DFT results

Formula; Theory; Remark; ΔE for moving the solute from its most stable bulk Ru site to the segregation site (negative = downhill) [eV]
Al diffusion along the Σ7 (21-30)[0001] symmetric tilt grain boundary in hcp Ru; RPBE; the same calculation in r2SCAN missed its lab check; -0.72